{"formula": "CoPdAs", "sg": "Pnma", "case": "(100) surface, 13.0 Å film", "xc": "PET-OMat-S (machine-learned potential)", "specific surface energy [J/m2]": 1.27}
{"formula": "NiCoSi4 (11-20)", "sg": "R-3m, rhombohedral", "case": "7.6 Å thick film", "xc": "PBE", "specific surface energy [J/m2]": 1.48}
{"formula": "In2NAs (11-20)", "sg": "P3m1, trigonal", "case": "3.9 Å thick film", "xc": "PET-MAD-S 1.6 (machine-learned potential)", "specific surface energy [J/m2]": 0.32}
{"formula": "ordered Al0.5In0.5 (101)", "sg": "P4/mmm, tetragonal", "case": "12.9 Å thick film", "xc": "LDA", "remark": "doubtful: it includes the strain energy of another functional's geometry", "specific surface energy [J/m2]": 0.62}